{"formula": "Cl-covered Si(100)-p(2×1) with all dimers doubly occupied (one Cl per dimer Si)", "case": "N atom (bonded to 2 Si of the surface) of reacted NF3 (split into N (on Si) and 3 × F (on Si)), θ = 0.85 nm⁻²", "xc": "r2SCAN on r2SCAN+rVV10 geometries", "remark": "other products may be lower", "ground-state QTAIM charge of N [e]": -2.04, "Bader charge on N in the core-hole state, including the charge of the hole [e]": -1.62, "Bader electrons gained by the adsorbate upon core-hole creation (overestimates the charge transfer)": 0.58}
{"formula": "Al2Cu", "sg": "I4/mcm", "case": "interstitial N-N pair, N atoms separated by 4.37 Å in a θ-phase supercell of 96 sites, each next to 4 Al, no host atom adjacent to both", "xc": "r2SCAN", "remark": "leaves out electrons at density maxima between the atoms", "QTAIM atomic charge q(N) [e]": -2.42}
{"formula": "Ru(0001), with a full layer of H in fcc hollows", "case": "N atom (bonded to H, 2 C and Zr) of intact adsorbed Zr(NMe2)4, coverage 0.99 per nm²", "xc": "r2SCAN on r2SCAN+rVV10 geometries", "remark": "partly dissociated, with a bond stretched by over 18%; a bond of the surface opens", "ground-state QTAIM charge of N [e]": -1.21, "Bader charge on N in the core-hole state, including the charge of the hole [e]": -1.24, "Bader electrons gained by the adsorbate upon core-hole creation (overestimates the charge transfer)": 0.49}
{"formula": "amorphous SiO2 with 4.1 Si-CH3 per nm²", "case": "N atom (in a molecule with no bond to the surface; bonded to H and 2 C; donating an H bond to O) of intact adsorbed imidazole, coverage 0.69 per nm²", "xc": "r2SCAN on r2SCAN+rVV10 geometries", "remark": "one small patch, and a learned potential made the glass", "ground-state QTAIM charge of N [e]": -1.37, "Bader charge on N in the core-hole state, including the charge of the hole [e]": -1.26, "Bader electrons gained by the adsorbate upon core-hole creation (overestimates the charge transfer)": 0.09}
{"formula": "amorphous Si3N4 slab terminated by NH2 (4.3 nm⁻²) and NH (4.3 nm⁻²)", "case": "N atom (bonded to 2 C and Sn; one of 3 alike) of intact adsorbed Sn(NMe2)4, θ = 0.86 nm⁻²", "xc": "r2SCAN on r2SCAN+rVV10 geometries", "remark": "one small patch, and a learned potential made the glass; the surface is metastable, as it has a lower form; partly dissociated, with a bond stretched by over 18%; a bond of the surface opens", "ground-state QTAIM charge of N [e]": -1.28, "Bader charge on N in the core-hole state, including the charge of the hole [e]": -1.19, "Bader electrons gained by the adsorbate upon core-hole creation (overestimates the charge transfer)": 0.14, "initial-state N 1s CLS range over like atoms (max − min) [eV]": 0.20}
{"formula": "bare (10-10) face of AlN", "case": "surface N atom (bonded to H and 3 Al; level with the adsorbate-free surface's top heavy atom) beside reacted EtOH (split into C2H5O (on Al) and H (on N)), θ = 1.08 nm⁻²", "xc": "r2SCAN on r2SCAN+rVV10 geometries", "remark": "other products may be lower", "ground-state QTAIM charge of N [e]": -2.04, "Bader charge on N in the core-hole state, including the charge of the hole [e]": -1.60}
{"formula": "GaN", "case": "(H_i + B_Ga) complex, net charge +1 e", "xc": "r2SCAN", "average Bader charge of 3 N atoms 1.8 Å from the defect center [e]": -1.82, "Bader effective charge of an individual N atom at a distance of 1.9 Å from the defect center [e]": -1.48, "average Bader charge of 4 Ga atoms 3.0 Å from the defect center [e]": 1.62, "average Bader charge of 3 Ga atoms 3.1 Å from the defect center [e]": 1.61, "Bader effective charge of an individual N atom at a distance of 3.1 Å from the defect center [e]": -1.60, "average Bader charge of 2 Ga atoms 3.4 Å from the defect center [e]": 1.61}
{"formula": "BN", "sg": "F-43m", "case": "vacancy of B next to interstitial H, charge -2, atom: N with 1 H at 1.05 Å and 3 B at 1.54 Å, 1.1 Å from the defect", "xc": "r2SCAN", "N Bader charge q (ground state) [e]": -2.05, "defect-induced change in the Bader charge on nitrogen [e]": 0.14}